First-principles data

* SiO2 (P3121), at 9 GPa: PBE+D3(BJ) (remark: doubtful: it includes the strain energy of another functional's geometry) enthalpy difference with respect to the rutile structure 150.1 meV/atom
* O<sub>2</sub>Ta (I4<sub>1</sub>/amd), at 6 GPa: PW91 (remark: doubtful: it includes the strain energy of another functional's geometry) enthalpy difference with respect to the rutile structure 13.24 meV/atom